Simulation summary

## Pb6Se5Te in P-3m1
GGA-PBEsol results
lowest optical phonon at the zone centre (negative if imaginary): 27.33 cm⁻¹